[r2SCAN with HSE06 band edges] double perovskite Ba2InTaO6, F(O) (remark: further charges may be stable): unpaired electron number in the q = +1 state = 0.00, unpaired electron number in the q = 0 state = 1
[r2SCAN with HSE06 band edges] As1 Cd1 Ga1 S1 (R3m), vanadium-on-Ga substitution (remark: further charges may be stable): unpaired electron number in the q = +1 state = 1, unpaired electron number in the q = 0 state = 2